First-principles data

Ca4 O2 Pb1 Si1 Sr2 [I4/mmm], (100)-oriented surface
functional: DFT-r2SCAN
remark: on (100), N next to Ca, H to O and Sr
DFT-r2SCAN reaction barrier for NH3 dissociation from the adsorbed molecular precursor: 0.33 eV
r2SCAN TS energy for NH3 dissociation relative to the gas-phase molecule and clean surface: -0.45 eV

Ca4 Na2 O4 Sn3 Sr5 [Cmmm], (110)-oriented surface
functional: DFT-r2SCAN
remark: on (110), N next to Ca, H to Ca, O and Sr
DFT-r2SCAN reaction barrier for NH3 dissociation from the adsorbed molecular precursor: 0.41 eV
r2SCAN TS energy for NH3 dissociation relative to the gas-phase molecule and clean surface: -0.46 eV

Al3 As3 Be2 Te2 [Imm2], (100)-oriented surface
functional: DFT-r2SCAN
remark: on (100), N next to Al, H to As
DFT-r2SCAN reaction barrier for NH3 dissociation from the adsorbed molecular precursor: 0.83 eV
r2SCAN TS energy for NH3 dissociation relative to the gas-phase molecule and clean surface: -0.81 eV
E_ads(dissociated NH3, adjacent fragments, r2SCAN): -1.17 eV